crystal; system; functional; remark; enthalpy of mixing from the two-dimensional end members HgSbS3 and HgSbSe3 of the same structure type [meV atom⁻¹]
HgSbSe2S; two-dimensional crystal; PET-OMat-S (machine-learned potential); -; 2.272
HgSbSeS2; two-dimensional crystal; PBEsol+D3; doubtful: it includes the strain energy of another functional's geometry; 5.045